Computed values

r2SCAN+rVV10 predicts that a shorted KNbO3 FeCAP (P4mm phase, (001) orientation) with SrO-terminated SrVO3(001) on both sides (17 cation planes thick, ending in NbO2, cubic perovskite SrVO3 strained to fit the film, abrupt single-domain model, at the interface that the polarization points toward) (remark: not checked against measurements) has a distance from the film's outermost cations to the electrode's first plane of 2.05 Å, a buckling of the electrode's first plane of 0.08 Å, a Bader charge of the nearer half of the electrode of 0.54 e/nm², a mean Bader charge of the film's outermost O of -1.29 e and a greatest height of the film's O beyond its outermost cations of 0.11 Å. LDA on PBEsol geometries predicts that a random distribution of interstitial carbon in NiAl (Pm-3m, No. 221) (concentration of 2.8 per 100 lattice sites, initially placed at the site identified by a DFT search) (remark: the interstitials may not be on their most stable site; many interstitials left their starting site) has a density of states at the Fermi level of 0.36 states/(eV atom). DFT (r2SCAN) predicts that InP:Mg (F-43m, [Mg] = 1.2×10²¹ cm⁻³, 6.25% of the In sublattice) (periodically repeated neutral impurity, at the pure host's r2SCAN+rVV10 lattice constants, SOC not included) (remark: not checked against measurements) has a shift of the valence band edge on doping (aligned at the host's cores) of 0.050 eV, a spectral weight kept by the valence band edge of 99 %, a share of the valence band edge on Mg of 0.5 %, a shift of the conduction band edge on doping (aligned at the host's cores) of 0.166 eV, a spectral weight kept by the conduction band edge of 97 % and a share of the conduction band edge on Mg of 0.5 %. optB88-vdW//rev-vdW-DF2 predicts that the surface reaction NH2N_ads → NHN_ads + H_ads on single-crystal Ru(0001) (remark: not checked against measurements) has a reaction energy (each species adsorbed separately) of 0.03 eV. hybrid DFT (HSE06) predicts that Cu on Al's site in α-Al2O3 (R-3c) (charge +1, spin 1/2, about C1 symmetry, nucleus: O with 3 Al at 1.87 to 1.99 Å and 1 Cu at 1.92 Å, 1.92 Å from the atom with the most spin) has a principal ¹⁷O hyperfine value (smallest in size) of -15.0 MHz, a principal ¹⁷O hyperfine value (middle in size) of -15.2 MHz, a principal ¹⁷O hyperfine value (largest in size) of -71.9 MHz and a core-polarization part of the isotropic ¹⁷O hyperfine coupling of 15.0 MHz. HSE06 on r2SCAN+rVV10 geometries predicts that HfO2 in the orthorhombic Pbcn structure (polar-phase (001) in-plane lattice, ε_∥ = +2%, this phase in its lowest-energy epitaxial orientation) (remark: not checked against measurements) has a calculated band gap of 6.10 eV. r2SCAN+rVV10 gives 2-atom Mo nanocluster on adsorbate-free beta-Si3N4(0001) (best structure from the search, no reaction with the substrate) (remark: this method missed its lab check; an atom lies within the surface; the surface is metastable, as it has a lower form) a binding energy per atom against isolated adatoms (positive if bound) of 0.07 eV, an energy to detach one atom as an isolated adatom of 0.14 eV, an energy per atom relative to the bulk metal of 0.81 eV and a binding energy per atom against free atoms (positive if bound) of 5.18 eV. r2SCAN+rVV10//rev-vdW-DF2 predicts that the Rh(PF3) adsorbate on the Al/Rh-terminated RhAl(110) facet (remark: the same calculation in rev-vdW-DF2 missed its lab check) has a formation energy (against Rh(s), HF(g), PH3(g) and H2(g)) of -2.46 eV.